Simulation summary

At the DFT-HSE06 level, an O_i-W_Hf pair in monoclinic HfO2 (P21/c) (charge +1, spin 1/2, about C1 symmetry, nucleus: O with 2 O at 2.03 to 2.25 Å and 3 Hf at 2.11 to 2.36 Å, part of the defect and with the most spin) (remark: this charge is never the stable one) shows a local p-channel spin population (PAW-sphere projection) of 0.502 electrons.